First-principles data

* germanium-doped cubic BN (space group F-43m), 1.56% N-site substitution, 1.3×10²¹ cm⁻³, neutral dopants in a periodic supercell, lattice constants fixed at the undoped r2SCAN values, 3m site symmetry, without SOC: LAK on r2SCAN geometries (remark: not checked against measurements; another form is close in energy, and other methods may prefer it) calculated centroid of the majority-spin Ge p-derived in-gap level, measured from the valence band maximum 1.67 eV, calculated onset of the majority-spin Ge p-derived gap state above the VBM 1.32 eV, calculated E_top(Ge p, majority spin, in gap) − E_VBM 1.99 eV, majority-spin Ge p gap-state occupancy 100 %, percentage of the majority-spin Ge p in-gap level residing on the Ge atom 33 %